{"compound": "Cs2PtBrCl5", "space_group": "I4mm", "method": "r2SCAN+rVV10", "nearest neighbours (Pt–Cl) [Å]": 2.34, "nearest neighbours (Pt–Br) [Å]": 2.47, "nearest neighbours (Cs–Cl) [Å]": 3.61}
{"compound": "β-BiCsS2", "method": "r2SCAN+rVV10", "nearest neighbours (Bi–S) [Å]": 2.54, "nearest neighbours (Cs–S) [Å]": 3.53}
{"compound": "Hf5Mn6Nb", "space_group": "Immm", "method": "r2SCAN meta-GGA", "nearest neighbours (Nb–Mn) [Å]": 2.57, "nearest neighbours (Hf–Mn) [Å]": 2.78}
{"compound": "FMn4O7", "space_group": "C2", "method": "r2SCAN+U", "nearest neighbours (Mn–O) [Å]": 1.83, "nearest neighbours (Mn–F) [Å]": 1.93}
{"compound": "CoN3NpRb", "space_group": "P-1", "method": "r2SCAN meta-GGA", "nearest neighbours (Co–N) [Å]": 1.84, "nearest neighbours (Np–N) [Å]": 2.02, "nearest neighbours (Rb–N) [Å]": 3.09}
{"compound": "AuBi5Sr8", "space_group": "I-4", "method": "r2SCAN+rVV10", "nearest neighbours (Sr–Bi) [Å]": 3.33, "nearest neighbours (Sr–Au) [Å]": 3.38}
{"compound": "Ni2ZnGa2", "space_group": "P4/mbm", "method": "r2SCAN meta-GGA", "nearest neighbours (Ni–Ga) [Å]": 2.40, "nearest neighbours (Ni–Zn) [Å]": 2.52}
{"compound": "As2PSr6Te", "space_group": "P21/c", "method": "r2SCAN+rVV10", "nearest neighbours (Sr–P) [Å]": 2.91, "nearest neighbours (Sr–As) [Å]": 3.14, "nearest neighbours (Sr–Te) [Å]": 3.17}
{"compound": "SnY2Zn2", "space_group": "P4/mbm", "method": "r2SCAN meta-GGA", "nearest neighbours (Zn–Zn) [Å]": 2.46, "nearest neighbours (Zn–Sn) [Å]": 2.82, "nearest neighbours (Y–Zn) [Å]": 3.04}
{"compound": "Hf4N3Zn", "space_group": "P63/mmc", "method": "r2SCAN meta-GGA", "nearest neighbours (Hf–N) [Å]": 2.23, "nearest neighbours (Zn–Hf) [Å]": 2.88}
{"compound": "Ga2VZr2", "space_group": "P4/mbm", "method": "r2SCAN meta-GGA", "nearest neighbours (Ga–Ga) [Å]": 2.49, "nearest neighbours (Zr–Ga) [Å]": 2.72, "nearest neighbours (V–Ga) [Å]": 2.75}
{"compound": "AlBaBi2", "space_group": "Cmcm", "method": "r2SCAN+rVV10", "nearest neighbours (Al–Bi) [Å]": 2.78, "nearest neighbours (Ba–Bi) [Å]": 3.64}
{"compound": "LiSr6Tl", "space_group": "I4/mmm", "method": "r2SCAN meta-GGA", "nearest neighbours (Li–Sr) [Å]": 3.55, "nearest neighbours (Sr–Tl) [Å]": 3.55, "nearest neighbours (Sr–Sr) [Å]": 4.05}
{"compound": "CuNi5", "space_group": "Cmmm", "method": "r2SCAN meta-GGA", "nearest neighbours (Ni–Ni) [Å]": 2.44, "nearest neighbours (Ni–Cu) [Å]": 2.47}
{"compound": "GaLaNiZn2", "space_group": "Imm2", "method": "r2SCAN meta-GGA", "nearest neighbours (Ni–Zn) [Å]": 2.41, "nearest neighbours (Ni–Ga) [Å]": 2.43, "nearest neighbours (La–Zn) [Å]": 3.21}
{"compound": "RbCuPdF5", "space_group": "Imma", "method": "r2SCAN+U", "nearest neighbours (Cu–F) [Å]": 1.92, "nearest neighbours (Pd–F) [Å]": 1.97, "nearest neighbours (Rb–F) [Å]": 2.78}